First-principles data

compound, case, functional, remark, effective charge of a metal atom over its polar displacement [e]
SnGeSeTe monolayer of the SnS structure type whose top side carries Ge and Se and whose bottom side carries Sn and Te, relaxed from a polar start, r2SCAN, not checked against measurements; another form is lower than the polar one, 4.5
"an SnS-type monolayer of Sn2STe (Sn and S above, Sn and Te below)", relaxed from a polar start, PBEsol, not checked against measurements, 4.7